DFT results

HISS predicts that V_O + 2 H near the a-HfO2/a-SiO2 interface (0.3 Å into the amorphous HfO2 from interface 1) (remark: one site in one model; a metastable level in HSE06; the passivant doesn't stay bonded at the defect; a nearby site is lower; a lower state of another sort isn't counted; an unsure charge correction; the same calculation in HSE06 missed its lab check) has an Et − Ev (+4/+3), a-HfO2 of 4.86 eV. HSE06 on r2SCAN geometries gives Sn on B's site at the intrinsic stacking fault on (111) in BN (F-43m) (charge +1) (remark: not checked against measurements) a dopant segregation energy at the site closest to the fault plane, taken from the side of the polar fault with the lower dopant energy, negative values meaning segregation is favored of -0.472 eV. HSE predicts that oxygen vacancy in amorphous indium–gallium oxide (In:Ga atomic ratio 2:1) (mean over 10 sites with 2 In + 1 Ga around the O site) (remark: a learned potential made the glass; probably too shallow; leaves out levels buried in the valence band; some of its traps are shallow in r2SCAN, and may ionise in a larger cell) has an EKS − E_CBM for the filled defect level, q = 0 of -0.96 eV. transition-state theory on r2SCAN+rVV10 predicts that an isolated W adatom on W(110) with 0.25 ML of Ru substituted into the surface layer (remark: not checked against measurements; the added element's arrangement is assumed) has a site-to-site jump frequency per path along the easiest direction at 25 °C of 2.5e-10 s⁻¹, a site-to-site jump frequency per path along the easiest direction at 100 °C of 6.5e-06 s⁻¹, a site-to-site jump frequency per path along the easiest direction at 250 °C of 0.69 s⁻¹ and a site-to-site jump frequency per path along the easiest direction at 400 °C of 420 s⁻¹. a collision-limit estimate on ωB97M(2)//PBE0-D3(BJ) predicts that the gas-phase reaction Sn(NH2)3(NMe2) → Sn(NH2)2(NMe2) + NH2 (remark: not checked against measurements) has a log₁₀ of the upper-bound high-pressure-limit rate coefficient in s⁻¹ at 200 °C of -15.2, a log₁₀ of the upper-bound high-pressure-limit rate coefficient in s⁻¹ at 300 °C of -9.3 and a log₁₀ of the upper-bound high-pressure-limit rate coefficient in s⁻¹ at 400 °C of -5.2. r2SCAN on r2SCAN+rVV10 geometries gives Ca on the Al site at the 180° domain boundary on the (10-10) plane in wurtzite AlN (the zigzag inversion boundary IDB*, charge -1, one defect per 185 Å² of wall, wall moving held flat) (remark: not checked against measurements; uncorrected for its images' field, which can attract the wall) an easier-direction activation barrier for a domain-wall step across the defect of 5.870 eV, an activation energy for the domain wall to step through the defect (harder direction) of 6.186 eV, an overall energy barrier for the domain wall to pass the defect, easier direction of 6.153 eV and an overall energy barrier for the domain wall to pass the defect, harder direction of 6.186 eV. HSE06 on r2SCAN geometries predicts that decohesion between adjacent (311) planes in Si (Fd-3m, no. 227) (cut between atomic planes 0.41 Å apart) (remark: not checked against measurements) has an ideal work of separation to form two surfaces relaxed with (1×1) periodicity of 3.65 J m-2. scalar-relativistic Hartree-Fock gives an isolated pair of neutral Tc and Cd atoms (lowest electronic state found, head-on collision, by centre-of-mass energy) (remark: not checked against measurements) a minimum internuclear distance at a collision energy of 3 eV of 2.201 angstrom, a minimum internuclear distance at a collision energy of 10 eV of 1.844 angstrom, a minimum internuclear distance at a collision energy of 30 eV of 1.536 angstrom, a minimum internuclear distance at a collision energy of 100 eV of 1.196 angstrom, a minimum internuclear distance at a collision energy of 300 eV of 0.934 angstrom and a minimum internuclear distance at a collision energy of 1000 eV of 0.700 angstrom. r²SCAN gives an O atom (bonded to 2 In and 1 Zn; 3.14 Å from the defect) at an O vacancy (charge 0; the missing O was bonded to 3 In; nearest metals In at 1.6 Å, In at 2.0 Å, In at 2.3 Å, In at 3.6 Å and In at 3.6 Å) in amorphous In-Zn mixed oxide with a molar In-to-Zn ratio of 2:1 (remark: such values missed their lab check; a learned potential made the glass; it may ionize in a larger cell) a ¹⁷O quadrupole coupling C_Q (eQV_zz/h) of 4.35 MHz and an asymmetry parameter η of the electric field gradient tensor of 0.28. optB88-vdW//rev-vdW-DF2 gives adsorbed CH3C(O)2CHC(CH3)O on Mo(111) (remark: the same calculation in rev-vdW-DF2 missed its lab check) a ΔEf (vs. CH4(g), H2O(g), H2(g)) of 1.48 eV. r2SCAN+rVV10 predicts that a C atom (bonded to O and S) of gaseous carbonyl sulfide (COS) (isolated molecule) has a bond distance R(C–O) of 1.16 angstrom and a bond distance R(C–S) of 1.56 angstrom. r2SCAN-D4//ωB97X-D3(BJ) predicts that the unimolecular decomposition of WO2I2(g) to WOI2(g) and O(g) (remark: not checked against measurements) has a bond dissociation energy (BDE) at 0 K of 7.25 eV. r2SCAN+rVV10 predicts that gaseous GaF2(NMe2) has an E_dim per dimer (negative = bound) of -2.74 eV. r2SCAN+rVV10 on rescaled r2SCAN geometries predicts that N hopping between interstitial positions in Cu (Fm-3m, no. 225) (remark: the same calculation in r2SCAN missed its lab check on diffusivities) has an activation barrier for 3D migration neglecting zero-point vibrational energy of 1.13 eV and an Em for 3D diffusion (incl. r2SCAN ZPE) of 1.10 eV. ωB97M-V/SMD//B3LYP-D4 gives H3PO4-assisted hydrolysis of the Si-O bond in Si(OH)3-OB(OH)2 (a borosilicate glass cluster model) in aqueous solution (3 further explicit waters, etchant at 1 mol/L, associative path) (remark: this method missed its lab check; the change with temperature is unreliable) a Gibbs free energy of activation ΔG‡ at 80 °C for the greatest climb from the reactants or any previously reached minimum of 85.2 kJ mol⁻¹, a base-10 logarithm of the per-bond Eyring rate in s⁻¹ at 80 °C and an etchant concentration of 1 mol L⁻¹ of 0.3, a Gibbs free energy of activation ΔG‡ at 160 °C for the greatest climb from the reactants or any previously reached minimum of 105.2 kJ mol⁻¹ and a base-10 logarithm of the per-bond Eyring rate in s⁻¹ at 160 °C and an etchant concentration of 1 mol L⁻¹ of 0.3. r2SCAN+rVV10//rev-vdW-DF2 gives NH2 adsorbed on Ru(0001) precovered with 0.6 cymene per nm² (1.59 nm² cell, cymene: p-cymene) (remark: the same calculation in rev-vdW-DF2 missed its lab check on clean surfaces; the clean surface's cell may differ in width) a change in adsorption energy relative to the clean surface (positive = weaker binding) of 0.08 eV. CCSD(T)//PBE0-D3(BJ) gives the gas-phase reaction BiPh3 → BiPh2 + Ph (remark: not checked against measurements) a bond dissociation enthalpy at 298 K of 261.4 kJ mol⁻¹. PBEsol + a Boltzmann size-effect model gives SrPt3Al2 intermetallic (P6/mmm, no. 191) ((10-11) top surface, current in that plane and perpendicular to [-12-10], single crystal with fully diffuse surfaces) (remark: not checked against measurements; its bulk resistivity comes from a calculation that missed its lab check; the lattice has imaginary phonons at 295 K in one or more functionals) a resistivity at 295 K for a film thickness of 5 nm of 57.7 micro-ohm cm, a resistivity at 295 K for a film thickness of 10 nm of 38.4 micro-ohm cm and a resistivity at 295 K for a film thickness of 20 nm of 27.9 micro-ohm cm. HSE06 (relaxed in HSE06) gives fluorine incorporated in place of oxygen in an amorphous oxide of In, Ga and Zn in the atomic ratio 5:1:3 (Fermi level at the conduction band minimum, against ½F2 and ½O2) (remark: a learned potential made the glass; not checked against measurements; some sites trap no further electrons) a formation energy standard deviation among defect sites, charge +1 of 0.45 eV. optB88-vdW//rev-vdW-DF2 predicts that the reaction AlH(N(CH3)2)2* → Al(N(CH3)2)2* + H* on Al-terminated θ-CuAl2(001) (remark: the same calculation in rev-vdW-DF2 missed its lab check) has an activation barrier relative to the adsorbed reactant of 0.81 eV and an ETS − E(gas-phase reactant) of -1.93 eV. ωB97M-V//r2SCAN+rVV10 gives the reaction O-H* + SiH3(NiPr2) → O-SiH3* + HNiPr2 (first ligand exchange) on amorphous InGaZnO4 with 6.9 OH per nm² (1.16 nm² cell) (remark: r2SCAN+rVV10 missed its lab check on barriers; a higher saddle may lie on the way; one patch of a glass that a learned potential made; the by-product is still bonded) an Eb,rev referenced to the adsorbed products of 0.83 eV. scalar-relativistic r2SCAN predicts that a two-atom system of uncharged P and Cd in free space (lowest electronic state found) has an E_HOMO at R = 0.25 Å of -7.66 eV, an E_HOMO at R = 0.3 Å of -7.30 eV, an E_HOMO at R = 0.35 Å of -5.61 eV, an E_HOMO at R = 0.4 Å of -2.08 eV, an E_HOMO at R = 0.45 Å of -1.77 eV and an E_HOMO at R = 0.5 Å of -1.88 eV. PBE0-D3(BJ)//ωB97X-D3(BJ) gives the gas-phase ligand exchange BBr3 + AlCl3 → BBr2Cl + AlBrCl2 (remark: not checked against measurements) an enthalpy change at 298 K from the separated reactants to the singlet activated complex of step 1 of 2 of -30.2 kJ mol⁻¹. ωB97M-V//ωB97X-D3(BJ) gives the gas-phase reaction HfCp2Cl2 + cyclo[OSiH2OSiH2] → Hf(OSiH2OSiH2Cl)Cp2Cl (second reactant: a molecular model of a siloxane ring of two Si; surface modeled: silica) (remark: not checked against measurements) a H(TS) − H(separated reactants) at 298 K on the singlet (S = 0) surface of -23.8 kJ mol⁻¹. ωB97M-V/C-PCM//B3LYP-D4 gives the aqueous cleavage of the Si-Si bond of Si(NH2)3-SiH3 (a cluster model of silicon-rich nitride) by HF (3 further explicit waters, etchant at 1 mol/L, associative path) (remark: this method missed its lab check) a ΔG of the product complex vs. separated reactants (25 °C) of -155.1 kJ mol⁻¹. a collision-limit estimate on CCSD(T)//PBE0-D3(BJ) with Lindemann falloff gives the gas-phase reaction Al(CH3CH(CH2)CH3)2(MeCp) → Al(CH3CH(CH2)CH3)(MeCp) + CH3CH(CH2)CH3 (remark: not checked against measurements) a decadic logarithm of the maximum rate coefficient in s⁻¹ at 300 °C in 100 Pa of N2 of -7.3. r2SCAN-D4//ωB97X-D3(BJ) gives the gas-phase dissociative electron attachment e⁻ + MoCpH2 → MoH2 + Cp⁻ (remark: not checked against measurements) a reaction threshold energy from thermochemistry at 0 K of 1.54 eV. RPBE//r2SCAN+rVV10 predicts that the reaction F* + H* → HF(g) (recombinative desorption) at an atom of a step's edge and a top atom bonded to it (Si-F and C-H) on otherwise H-covered 4H-SiC(000-1) with bilayer steps (2.62 nm² cell) (remark: not checked against measurements) has a ΔE_rxn (separated products) of 3.74 eV, a pre-desorption reaction energy (to adsorbed products) of 3.61 eV and an E_des of the gaseous product of 0.14 eV. harmonic transition-state theory on rev-vdW-DF2 predicts that MoO(OH)* → MoO* + OH* on Si-terminated tetragonal MoSi2(112) (remark: this method missed its lab check on barriers) has a log10 of the forward rate coefficient in s⁻¹ at 200 °C of 2.7, a log10 of the forward rate coefficient in s⁻¹ at 300 °C of 4.3, a log10 of the forward rate coefficient in s⁻¹ at 400 °C of 5.5 and a log10 of the site-normalized backward rate constant in s⁻¹ at unit coverages, 300 °C of 2.1. LAK on r2SCAN geometries gives a Zn atom (bonded to 4 O; to 5 O without the defect; 2.66 Å from the defect) at an O vacancy holding one H (charge -1; as H on metal; the missing O was bonded to 3 In and 1 Zn; nearest metals In at 1.7 Å, Zn at 2.0 Å, Zn at 2.2 Å, Zn at 2.7 Å and Zn at 3.0 Å) in amorphous In-Zn mixed oxide with a molar In-to-Zn ratio of 1:3 (remark: such values missed their lab check; a learned potential made the glass; it may ionize in a larger cell; metals trap two of the electrons, and in HSE06 such forms are almost never as stable as charge +1) a nuclear quadrupole coupling constant C_Q of ⁶⁷Zn of 14.9 MHz. optB88-vdW//rev-vdW-DF2 predicts that CH2CC adsorbed on Sc/Si-terminated ScSi(010) (axes c < a < b) (remark: the same calculation in rev-vdW-DF2 missed its lab check) has a formation energy (reference species: CH4(g), H2(g)) of 3.53 eV. ωB97M-V//ωB97X-D3(BJ) predicts that rearranged V(SiH3)Cl3⁺ → V(SiH3)Cl2 + Cl⁺ (gas phase) (remark: not checked against measurements) has a dissociation energy D_0 of 8.92 eV.